DFT results

| formula | case | method | remark | NQCC C_Q for Ga-71 [MHz] |
|---|---|---|---|---|
| amorphous indium gallium oxide with an atomic In:Ga ratio of 1:5 | Ga atom (bonded to 4 O at 1.82 to 1.89 Å), undefected host, quenched structure no. 5 | r2SCAN with semicore states | such values missed their lab check; a learned potential made the glass | -19.9 |